Simulation summary

Tl₂PbOsO₆ [#148] | r2SCAN | mean atomic volume: 15.4 Å3/atom
Hg₂CdP₂ [#24] | HSE06 | calculated bandgap: 3.26 eV
CsAg₃S₂ [#164] | r2SCAN+rVV10 | calculated min. direct gap: 2.61 eV
SrCaCdO₃ [#12] | a calculation of effective masses (r2SCAN on HSE06's structure, without spin-orbit coupling) | m_h* along the lightest direction: 0.66 m₀ | largest principal effective mass of holes: 8.94 m₀ | energy separation to the next band at the valence band maximum: 0.17 eV | smallest splitting between the lowest and next conduction bands near the conduction band minimum: 3.31 eV | minimum energy spacing between the highest and second-highest valence bands near the band edge: 0.01 eV
RaBaZnN2 [C2/m] | HSE06 | assured conduction-band density of states effective mass at the HSE06 level: 1.52 m₀ | hole Fermi surface complexity factor (HSE06): 2 | HSE06 density-of-states hole mass m_dh: 2.32 m₀ | smallest eigenvalue of the HSE06 hole effective mass tensor: 0.77 m₀ | maximum effective mass of holes over all directions with the HSE06 hybrid functional: 4.30 m₀ | smallest HSE06 direct gap between the top two valence bands near the band edge: 0.08 eV
MgHg₂Cl₂ [#164] | r2SCAN+rVV10 | theoretical density: 6.40 g/cm3 | decomposition energy (negative if stable): 65 meV per atom | atomization energy per atom: 2.46 eV/atom
Bi₂Te₅O₁₃ [#2] | r2SCAN+rVV10 | ΔE_f: -1.21 eV/atom
PdBr₂ [#58] | HSE06+D3 | ΔE_f: -0.41 eV/atom; vs experimental value: formation enthalpy = -104 kJ/mol (PdCl2 type)
YbTh [#123] | r2SCAN+rVV10 | magnetic moment: 0.00 Bohr magnetons per atom
ordered K₁.₅Na₀.₅Pb₂O₃ [#146] | HSE06 with spin-orbit coupling | bandgap calculated using HSE06 with SOC: 1.67 eV | HSE06+SOC band gap indirectness (E_dir − E_g): 0.02 eV
Ta₃O₇F [#59] | r2SCAN+rVV10 (remark: without LO-TO splitting) | highest Γ-point phonon frequency: 903 cm-1
LiInGeTe₄ [#82] | at 0 K, r2SCAN+rVV10 | largest clamped electro-optic coefficient: 8.76 pm/V | maximum clamped electro-optic figure of merit n³r: 185.2 pm/V | best-direction ratio of clamped n³r to the dielectric constant along the field: 18.42 pm/V
TiO(SO4) [Cc] | r2SCAN+rVV10 | minimum optical vibrational frequency: 85 cm-1 | maximum zone-center phonon frequency with LO-TO splitting: 1292 cm-1 | combined spectral width of the hyperbolic regions: 661 cm-1 | lowest polar transverse optical phonon frequency ω_TO: 239 cm-1
Hg₂HfCl₆ [#82] | r2SCAN+rVV10 | mean atomic volume: 31.5 Å3/atom
K₂Pd₃Te₄ [#166] | r2SCAN+rVV10 | static dielectric constant κ: 11.7
In₂Pb [#191] | r2SCAN | ΔE_f: 0.03 eV/atom